First-principles data

When the reaction 7 Al(C2H5)3(g) + [NiCl2]2(g) → Ni2Al3(s) + 4 Al(C2H5)2Cl(g) + 13 C2H4(g) + 13/2 H2(g) is calculated with ωB97M-V with measured sublimation enthalpies and rev-vdW-DF2's formation energy of the solid (remark: this method missed its lab check), the reaction enthalpy at 298 K is 1.76 eV.
When bilayer of CdI₂-type ZnBr₂ on HfSe₂ in parallel AbC BcA stacking (sites lettered from the bottom) (site order bottom to top, uppercase = anion, coherently strained layers) is calculated with HSE06-D3(BJ) on r²SCAN+rVV10 geometries (remark: not checked against measurements), the electrostatic potential step (vacuum above minus below) is 38.2 mV.
When vacant N site near the junction of Si₃N₄ with the (111) surface of Si (at a depth of 2.4 Å in amorphous Si₃N₄ from interface 1, 3-fold coordinated by Si) is calculated with HISS (remark: one site in one model; the defect moves or rebonds away from this site; the same calculation in HSE06 missed its lab check), the effective correlation energy U (charge 0) is -2.92 eV.
We ran r²SCAN+rVV10 on rev-vdW-DF2 geometries on an ordered monolayer of the alkene C10H20 (Ge-H* + R-CH=CH2 → Ge-CH2CH2R*, R = octyl) on H–Ge(111) (one H on each surface Ge) (coverage 4.81 molecules nm⁻², 2 per surface cell) (remark: not checked against measurements) and found that its reaction energy per molecule (from the uncoated surface and the gas, negative if favourable) is -2.07 eV.
We ran rev-vdW-DF2 with HSE06 band edges on Al-site vanadium in Al₃GaP₄ (#215) (ordered alloy, chemical potentials referenced to the elemental phases) (remark: not checked against measurements) and found that its formation energy with Fermi level in mid gap is 1.74 eV and its most stable charge with Fermi level in mid gap is 0.00 e.
We ran optB88-vdW//rev-vdW-DF2 on atomic hydrogen adsorbed on the Ir(211) surface at a cyclopentadienyl precoverage of 2.2 nm⁻² (in-plane cell area 1.82 nm²) (remark: the same calculation in rev-vdW-DF2 missed its lab check on clean surfaces; the clean surface's cell may differ in width) and found that its change in adsorption energy from the clean surface (positive if weaker) is 0.13 eV.
When F on O's site next to Ge on Zr's site in monoclinic ZrO2 (P21/c) (in its lowest form at each charge) is calculated with DFT-HSE06 (remark: not checked against measurements), the lowest principal value of the elastic dipole (positive if it expands the crystal) (charge -1, Fermi level at the valence band top) is 5.2 eV, the middle principal value of the elastic dipole (positive if it expands the crystal) (charge -1, Fermi level at the valence band top) is 9.4 eV and the highest principal value of the elastic dipole (positive if it expands the crystal) (charge -1, Fermi level at the valence band top) is 12.8 eV.
We ran DFT-HSE06 on an O vacancy with added F near the interface of amorphous Al2O3 on amorphous SiO2 (2.1 Å into the amorphous Al2O3 from interface 1) (remark: one site in one model) and found that its net spin moment (charge state -1) is 0.00 μB, its length of the F atom's shortest bond, to Al (charge state -1) is 1.773 Å and its intrinsic atomic orbital (IAO) charge of the F atom (charge state -1) is -0.50 e.
We ran ωB97M-V with measured sublimation enthalpies and rev-vdW-DF2's formation energy of the solid on the reaction 5 TiI4(g) + 32 SiHCl3(g) → Ti5Si3(s) + 9 SiCl4(g) + 20 SiCl3I(g) + 16 H2(g) (remark: this method missed its lab check) and found that its reaction enthalpy at 298 K is -2.05 eV.
We ran rev-vdW-DF2//r²SCAN+rVV10 on the reaction HF(g) → F(surface) + 1/2 H2(g) on F adsorbed on clean Au(111), coverage 27.5 nm⁻² (surface area of 0.87 nm² per cell) (remark: r2SCAN+rVV10 missed its lab check; a rebuilt layer, which a real surface needn't reach) and found that its mean reaction energy (from zero up to this coverage) is 1.20 eV.
We ran r²SCAN+rVV10 on Si₂H₆ on rutile TiO₂(110) with a fluorinated surface of 5.2 terminal and 5.2 bridging F per nm² (adsorbed as the whole molecule, 0.87 per square nanometre) (remark: the surface is metastable, as it has a lower form; at best metastable, as a reacted form is lower in r2SCAN+rVV10) and found that its vacuum level shift on adsorption is 0.03 eV.
When a polar orthorhombic ZrO₂(111) thin film (space group Pca2_1) with silver (111) top and bottom electrodes shorted together (monodomain ferroelectric 6 cation layers thick, fcc Ag strained to be commensurate with it, sharp interfaces, zero of polarization at cubic fluorite) is calculated with PBEsol on r²SCAN+rVV10 geometries (remark: the same calculation in r2SCAN+rVV10 missed its lab check; the electrode is strained by up to 6.2%; includes any change in the interface's bonding), the change in the electron barrier on polarization switching (pointing away from the electrode minus toward it) is 0.47 eV.